Calculated properties

DFT-LDA run on AlAu3O6 (P-1) (remark: doubtful) finished: conduction-band effective mass = 1.12 mₑ
r2SCAN meta-GGA run on RbBaP (F-43m), at the lattice parameters of KBaP finished: strong optical absorption onset E_onset at 10 μm⁻¹ = 2.154 eV, spectral reflectance at 589 nm = 27.62 %, RI at 589 nm = 3.155, extinction coefficient κ (λ = 589 nm) = 0.412, RI at 193 nm = 1.644, extinction coefficient κ (λ = 193 nm) = 1.159
BEEF-vdW run on Sc8AsPBi6 (Immm), -0.5% biaxial strain in the (100) plane finished: average volume per atom = 25.6 Å³/atom
TPSS run on KAu2P (I-42d), (001) plane strained biaxially by +1.5% (remark: doubtful) finished: conduction-band effective mass = 0.17 mₑ
rVV10 run on C10H18Br2Sb4Te2Sn (P-1) finished: calculated minimum vertical band gap = 1.040 eV
GW (G0W0 from r2SCAN) run on C4H20B4Cl2N2O6 (P-1), +0.8% strain applied along the [010] axis finished: calculated minimum vertical band gap = 7.218 eV
MACE-MPA-0 (machine-learned potential) run on Na2O (P42/mnm) finished: E_f = -1.27 eV per atom [observed: Na2O (anti-fluorite, Fm-3m): formation enthalpy = -99.4 kcal/mol (298 K)]
r2SCAN meta-GGA run on MnPd11 (Immm), (001) plane strained biaxially by +1.6% (remark: not the ground state) finished: net spin moment = 0.66 μB/atom